First-principles data

Crystal, Symmetry, Case, Theory, Remark, Result
monoclinic zirconia, P2₁/c, "As_O center, O site with 3 Zr ligands, mean bond length 2.09 Å, net spin moment 0 μB when the charge is +3 and 1 μB when it is +2, metastable geometry at charge +3", HISS, it has rearranged away from the named sites; one charge is never the lowest (negative U); such values missed their lab check, "Eem for electron capture at q = +3 (vertical, if radiative) 1.12 eV; vertical photoionization energy for electron emission from charge state +2 4.47 eV"
hafnium oxide, Pca2₁, "La_Hf center, total magnetic moment 1 μB for q = 0 and 0 μB for q = -1", HISS, the same atoms are lower as another defect; such values missed their lab check, "Eem for electron capture at q = 0 (vertical, if radiative) 4.06 eV; vertical photoionization energy for hole emission from charge state 0 2.90 eV"